DFT results

As2 Ba1 Ga2 (P2₁/c) was studied in r2SCAN with independent particles and HSE06's gap, where absorption reaches 1 per μm (remark: by direct transitions alone, 0.25 eV above the indirect gap), where its photon energy at which the absorption coefficient reaches 1 μm⁻¹ equals 1.92 eV.

Bi1 Br3 Sr3 (Pm-3m) was studied in r2SCAN+rVV10, where its highest hole effective mass in any crystal direction equals 0.45 m₀, its energy separation between the highest and second-highest valence bands at the VBM k-point equals 0.00 eV, its minimum energy separation to the next conduction band for states near the CBM equals 0.00 eV, its minimum energy spacing between the highest and second-highest valence bands near the band edge equals 0.00 eV, its heaviest directional mass among electrons and holes equals 0.49 m₀ and its larger of the electron and hole density-of-states effective masses equals 1.18 m₀.